orthorhombic Pd4Ga (Cmmm) | PBEsol | Debye temperature from elastic constants 293.2 K
cubic Nb2FeMn (Fm-3m) | PBEsol | Debye temperature from elastic constants 404.6 K
monoclinic Ga2BNP2 (Cm) | PET-MAD-S 1.6 (machine-learned potential) | Debye temperature from elastic constants 608.0 K
tetragonal VZn2Al (P4/mmm) | PBEsol | Debye temperature from elastic constants 513.7 K